Calculated properties

At the HSE06+SOC level, electrons in LiH4IO6·H2O (P-1) shows a S at carrier concentration 1e+18 cm⁻³ and T = 900 K of -608 μV/K, a S at carrier concentration 1e+19 cm⁻³ and T = 900 K of -410 μV/K, a S at carrier concentration 1e+20 cm⁻³ and T = 900 K of -219 μV/K and a S at carrier concentration 1e+21 cm⁻³ and T = 900 K of -65 μV/K.